hexagonal AlN₃Ti₂V₂ in P6₃/mmc was studied in DFT (r2SCAN), where its unsigned quadrupole coupling constant (QCC) of Ti equals 2.44 MHz, its highest Ti NQR frequency equals 0.496 MHz, its V_zz at the V nucleus equals -0.95 ×10²¹ V/m², its vanadium electric field gradient (EFG) asymmetry parameter equals 0.22, its unsigned quadrupole coupling constant (QCC) of V equals 1.20 MHz and its highest V NQR frequency equals 0.255 MHz.

monoclinic Ac₂Cs₂O₆Pu in C2/m was studied in r2SCAN+U, where its magnetic moment per atom equals 0.4 μB per atom.

cubic Co₇Pt in Fm-3m was studied in DFT (r2SCAN), where its Co 3d electron count per atom (filled states) equals 7.7, its centroid of the occupied Co 3d PDOS (E_F = 0) equals -2.94 eV, its Pt 5d electron count per atom (filled states) equals 9.0 and its centroid of the occupied Pt 5d PDOS (E_F = 0) equals -4.60 eV.

Within r2SCAN+rVV10, Zn2SiTe4 in I-42m is found to have an E_hull of 13 meV/atom, a cohesive energy of 2.93 eV atom⁻¹, a ρ of 5.33 g/cm³ and an E_form (SOC) of -0.320 eV atom⁻¹.

Within DFT (r2SCAN), tetragonal CuPd₃Zn₄ in P4/mmm is found to have a Pd 4d electron count per atom (filled states) of 9.6, a centroid of the occupied Pd 4d PDOS (E_F = 0) of -3.39 eV, a Cu 3d electron count per atom (filled states) of 9.8, a centroid of the occupied Cu 3d PDOS (E_F = 0) of -3.42 eV, a Zn 3d electron count per atom (filled states) of 10 and a centroid of the occupied Zn 3d PDOS (E_F = 0) of -7.60 eV.

HfAgZn2 in Cmcm was studied in DFT (r2SCAN), where its unscreened plasma frequency equals 4.02 eV, its RMS Fermi velocity equals 4.41 ×10⁵ m/s, its bulk resistivity × electron mean free path equals 14.8 ×10⁻¹⁶ Ω m², its smallest intraband plasma frequency equals 3.55 eV, its maximum plasma energy ħω_p equals 4.47 eV and its resistivity–mean free path product along the best axis equals 12.5 ×10⁻¹⁶ Ω m².

Within DFT (r2SCAN), monoclinic Fe₂Ir₂Ni₃ in C2/m is found to have a DOS at E_F of 0.87 per eV per atom.

Within GW (G0W0@r2SCAN), cubic PTO in Pm-3m is found to have a theoretical minimum vertical gap between the valence and conduction bands of 2.97 eV, a QP weight at the VBM of 0.76, a quasiparticle residue at the bottom of the conduction band of 0.74, a bandgap calculated with spin–orbit coupling (SOC) of 2.92 eV and a theoretical lowest direct bandgap including spin-orbit interaction of 2.94 eV.

Within DFT (r2SCAN), monoclinic Cl₂F₄NaV in C2/m is found to have a ΔE_f of -2.5 eV atom⁻¹.

CoBr2 in P-3m1 was studied in r2SCAN+U+rVV10, where its conduction-band density-of-states effective mass equals 18 m₀, its effective DOS N_c (T = 300 K) equals 2e+21 cm^-3, its E(next same-spin CB) − E(lowest CB) equals 0.40 eV, its hole effective mass m_h* equals 2.5 m₀, its valence-band density-of-states effective mass equals 6.6 m₀ and its effective density of states in the valence band at 300 K equals 4.2e+20 cm^-3.

TiCr2AlC2 in P63/mmc was studied in DFT (r2SCAN) (remark: metallic, and in good metals electrons carry most of the heat), where its bulk/shear modulus ratio equals 1.23, its longitudinal sound velocity v_L equals 8.31 km/s, its shear sound velocity equals 5.19 km/s, its average elastic wave velocity v_m equals 5.72 km/s, its Θ_D equals 762 K and its amorphous limit of the lattice thermal conductivity equals 2.1 W/(m·K).

monoclinic Cs₄Re₆Se₁₃ in C2/c was studied in hybrid DFT (HSE06), where its theoretical minimum vertical gap between the valence and conduction bands equals 1.84 eV, its bandgap calculated with spin–orbit coupling (SOC) equals 1.79 eV and its theoretical lowest direct bandgap including spin-orbit interaction equals 1.79 eV.

monoclinic I₆SSn₄ in C2/m was studied in r2SCAN+rVV10, where its bulk/shear modulus ratio equals 2.02, its longitudinal sound velocity v_L equals 2.51 km/s, its shear sound velocity equals 1.37 km/s, its average elastic wave velocity v_m equals 1.53 km/s, its Θ_D equals 138 K and its amorphous limit of the lattice thermal conductivity equals 0.27 W/(m·K).

orthorhombic ordered Ta₀.₅Nb₀.₅Pd₃ in Pmm2 was studied in DFT (r2SCAN), where its elastic stiffness constant C44 equals 75.5 GPa, its elastic stiffness constant C55 equals 66.6 GPa and its elastic stiffness constant C66 equals 40.6 GPa.

Within DFT (r2SCAN), Li2PtPoO6 in Pnn2 is found to have an energy offset between the first and second valence bands of 0.00 eV.

Experiment gives WO3 (P21/c) a smallest direct gap of 3.5 eV (direct optical gap, photoelectrochemical) and a band gap of 2.72 eV. Within hybrid DFT (HSE06), cubic tungsten(VI) oxide is found to have a theoretical minimum vertical gap between the valence and conduction bands of 2.81 eV, a bandgap calculated with spin–orbit coupling (SOC) of 1.52 eV and a theoretical lowest direct bandgap including spin-orbit interaction of 2.52 eV.

triclinic Ba₁₀F₂MgMn₆O₂₄ in P1 was studied in r2SCAN+U shifted to the HSE06 gap, where its long-wavelength index of refraction equals 1.89, its high-frequency dielectric constant equals 3.58, its refractive index n (λ = 589 nm) equals 1.95, its Δn (long-wavelength limit) equals 0.040, its refractive-index anisotropy at 589 nm equals 0.047 and its direct absorption edge (α = 1 μm⁻¹) equals 3.06 eV.

triclinic AgIrO₆Sr₂ in P-1 was studied in DFT (r2SCAN), where its magnetic moment per atom equals 0.0 μB per atom.

Within r2SCAN+rVV10, rhombohedral O₆Se₂Ti in R3 is found to have a pressure derivative of the band gap of -92.5 meV/GPa, a theoretical slope of E_g versus the natural logarithm of volume of 2.53 eV, a theoretical derivative of the smallest direct gap with respect to ln V of 1.90 eV and a bulk modulus of 27.3 GPa.

Within r2SCAN shifted to the HSE06 gap, monoclinic LaMgO₆RuSr in Pc is found to have a direct absorption edge (α = 1 μm⁻¹) of 2.75 eV, a theoretical onset energy in excess of the band gap E_g of 0.01 eV, a direct absorption edge (α = 10 μm⁻¹) of 2.97 eV, a direct contribution to the absorption coefficient at 589 nm of 0.00 per μm and an ideal solar conversion efficiency of a 0.5 micron thick PV cell without phonon-assisted absorption of 7.7 %.

Within DFT (r2SCAN), MgRu2Si2 in P4/mbm is found to have a PDOS(E_F) of ruthenium 4d orbitals per eV per atom of Ru of 0.55 and a PDOS(E_F) of silicon 3p orbitals per eV per atom of Si of 0.15.

cubic Ca₆O₈Pt in Fm-3m was studied in r2SCAN with spin–orbit coupling, where its valence-band spin splitting equals 0.00 meV, its VB spin-splitting coefficient α equals 0.00 eV Å, its conduction-band spin splitting equals 0.00 meV and its linear spin-splitting coefficient of the conduction band equals 0.00 eV Å.

orthorhombic BiNi₂Te in Pbcm was studied in DFT (r2SCAN), where its real part of the dielectric function at 633 nm equals -9.8 and its optical dielectric constant (imaginary part, 633 nm) equals 14.

Within r2SCAN+rVV10, tetragonal AgBaRhSb₂ in P4/nmm is found to have a DOS at E_F of 0.38 per eV per atom.

Within DFT (r2SCAN), Pt6AgB3 in Cm is found to have an Im ε_inter at ħω = 0.5 eV of 88, an Im ε_inter at ħω = 0.75 eV of 75, an Im ε_inter at ħω = 1 eV of 47, an Im ε_inter at ħω = 1.25 eV of 34, an Im ε_inter at ħω = 1.5 eV of 30 and an Im ε_inter at ħω = 2 eV of 21.

Ga3AlP4 in I-42m was studied in DFT (r2SCAN), where its bulk/shear modulus ratio equals 1.58, its longitudinal sound velocity v_L equals 6.66 km/s, its shear sound velocity equals 3.90 km/s, its average elastic wave velocity v_m equals 4.33 km/s, its Θ_D equals 472 K and its amorphous limit of the lattice thermal conductivity equals 1.1 W/(m·K).

monoclinic Eu₂O₄V in C2/m was studied in r2SCAN+U, where its energy width ΔE of the hyperbolic window equals 0.46 eV and its ⟨ε_2^inter⟩ (800–2500 nm) equals 4.7.

Within DFT (r2SCAN), Sr2Au6Ga in Fm-3m is found to have an Im ε_inter at ħω = 0.5 eV of 22, an Im ε_inter at ħω = 0.75 eV of 32, an Im ε_inter at ħω = 1 eV of 34, an Im ε_inter at ħω = 1.25 eV of 28, an Im ε_inter at ħω = 1.5 eV of 14 and an Im ε_inter at ħω = 2 eV of 20.

The 99Ru Mössbauer spectrum of hexagonal Ga₃Nb₂Ru in P6₃/mmc was studied in DFT (r2SCAN), where its Ru Mössbauer isomer shift with respect to ruthenium metal equals -0.28 mm/s, its eQV_zz(Ru) equals -0.03 mm/s, its V_zz at the Ru nucleus equals -0.42 ×10²¹ V/m² and its ruthenium electric field gradient (EFG) asymmetry parameter equals 0.00.

Within r2SCAN+rVV10, tetragonal AsSeSi₂Th₄ in I4/mmm is found to have a L* (CIELAB colour) of 68, an a* of 3, a CIELAB b* of -2 and a metric chroma C*_ab of 3.

C4H8Cl3MoO2 in P-1 was studied in r2SCAN+rVV10, where its Mo 4d electron count per atom (filled states) equals 3.9, its occupied Mo 4d band center relative to the valence band maximum equals -4.38 eV, its H 1s electron count per atom (filled states) equals 0.7, its occupied H 1s band center relative to the valence band maximum equals -5.51 eV, its C 2p electron count per atom (filled states) equals 2.9 and its occupied C 2p band center relative to the valence band maximum equals -5.13 eV.

Ca7In2Ga in C2/c was studied in DFT (r2SCAN), where its ΔE_f equals -0.4 eV atom⁻¹.